{"formula": "HfZr7O16", "sg": "P1", "xc": "LDA", "calculated energy gap [eV]": 3.5}
{"formula": "In2AlSb2As", "sg": "P3m1", "case": "(11-20) surface, 6.6 Å film", "xc": "PBEsol", "calculated energy gap [eV]": 0.2}
{"formula": "(100)-oriented wurtzite-derived ZnSiN2 surface", "case": "10.5 Å thick film", "xc": "PBE+D3(BJ)", "calculated energy gap [eV]": 2.1}
{"formula": "Ru2PSb", "sg": "Pmn21", "case": "(100) surface, 4.7 Å film", "xc": "PBEsol", "calculated energy gap [eV]": 0.0}
{"formula": "CaAsTe3", "sg": "R-3", "case": "2D sheet, 1 monolayer", "xc": "LDA", "calculated energy gap [eV]": 0.7}
{"formula": "Cd2ZnTe3", "sg": "Imm2", "xc": "GLLB-SC", "calculated energy gap [eV]": 1.6}
{"formula": "(0001)-oriented quartz-type GeO2 surface", "case": "9.5 Å thick film", "xc": "PBE0@PBE", "calculated energy gap [eV]": 6.3, "experimental value": "bulk GeO2 (hexagonal, quartz type, P3121): band gap = 6.6 eV"}
{"formula": "GaAlN2", "sg": "P4/mmm", "case": "(110) surface, 8.3 Å film", "xc": "HSE06@PBE", "calculated energy gap [eV]": 2.1}
{"formula": "h-MgO", "xc": "HSE06@PBE", "calculated energy gap [eV]": 4.9, "experimental value": "MgO (phase not stated): band gap = 7.8 eV (bulk value, approximate)"}
{"formula": "(010)-oriented In2Hf2O7 surface", "sg": "C2/m", "case": "9.0 Å thick film", "xc": "HSE06@PBE", "calculated energy gap [eV]": 4.4}
{"formula": "CrTiHfN3", "sg": "Imm2", "xc": "PBEsol", "calculated energy gap [eV]": 0.0}
{"formula": "Ge3Si3N8", "sg": "Pm", "xc": "HSE06", "calculated energy gap [eV]": 4.6}